Computed values

Compound  Symmetry  System  Functional  Remark  Result
amorphous mixed oxide of indium, gallium and zinc in the atomic proportions 5:1:3  -  In atom (bonded to 5 O at 2.03 to 2.24 Å), defect-free, melt-quenched sample 6  r2SCAN with semicore states  such values missed their lab check, which had only other elements; a learned potential made the glass  ¹¹⁵In quadrupolar coupling constant C_Q -346 MHz
Co  Fm-3m, no. 225  substitutional Ge  DFT (PBEsol)  -  local magnetic moment on the solute atom -0.1 μB; defect-induced magnetic moment change ΔM -3.5 μB
GaN  P63mc, no. 186  interstitial Cu atom at a perfect basal ⟨a⟩ screw dislocation, Burgers vector 1/3⟨11-20⟩, line along ⟨11-20⟩, core structure: shuffle set, in the middle of a six-membered ring, one defect per 12.7 Å of line  DFT (r2SCAN)  this method missed its lab check in Si; the core shifts or is rebuilt, so it depends on the defects' spacing  defect–dislocation binding energy for q = +1, positive for attraction 1.93 eV
N2 adsorbed on the Rh(111) surface with 1.9 preadsorbed Cp ligands per nm²  -  surface cell area 1.57 nm²  RPBE//rev-vdW-DF2  the same calculation in rev-vdW-DF2 missed its lab check on clean surfaces; the clean surface's cell may differ in width  change in adsorption energy relative to the clean surface (positive = weaker binding) 0.07 eV
(010) surface of fluorinated β-Ga2O3, 11.6 F atoms/nm²  -  reaction Ga* + 3 F* + 3 Hacnac(g) → Ga vacancy + Ga(acnac)3(g) + 3 HF(g) (acnac = 4-iminopent-2-en-2-olate) at a top Ga atom (originally bonded to 3 F and 2 O), 1.37 nm² surface cell  ωB97M-V//r2SCAN+rVV10  r2SCAN+rVV10 missed its lab check on which materials etch; the surface is metastable, as it has a lower form  overall reaction energy per atom removed 4.04 eV
the aqueous oxidation of the Ge-Ge bond of GeH(GeH3)(OH)-GeH3 (a cluster model of germanium) by H2O2 with HF  -  3 further explicit waters, etchant at 1 mol/L, its parts already together, multistep oxidation  ωB97M-V/SMD//B3LYP-D4  this method missed its lab check; the change with temperature is unreliable; ωB97M-V's barriers for Ge and SiGe are far above those from measured etch rates  largest free energy barrier at 80 °C measured from the reactants or any preceding minimum 144.1 kJ mol⁻¹; log10 k (Eyring, per bond, k in s⁻¹, 80 °C, 1 M preassociated etchant) -8.4
one adsorbed Ag atom on an Mo(211) substrate  -  -  transition-state theory on RPBE with r2SCAN+rVV10's prefactor  the same calculation in r2SCAN+rVV10 missed its lab check on barriers  adatom hop rate per path along the second-easiest diffusion direction at 25 °C 79 s⁻¹; adatom hop rate per path along the second-easiest diffusion direction at 100 °C 9200 s⁻¹; adatom hop rate per path along the second-easiest diffusion direction at 250 °C 2.1e+06 s⁻¹; adatom hop rate per path along the second-easiest diffusion direction at 400 °C 4.3e+07 s⁻¹
TiN(111)/orthorhombic Hf0.5Zr0.5O2/TiN(111) stack  -  Ti atom (bonded to 4 N at 2.07 to 2.15 Å and 1 O at 2.14 Å; bonded to the added N; in the electrode's outer plane that the polarization points towards) at interstitial N (1.4 Å outside the electrode's outer plane that the polarization points towards) in a stack  DFT (r2SCAN)  one small model of the interface; the stack's own moments are left out  ground-state atoms-in-molecules (AIM) charge on Ti 1.44 e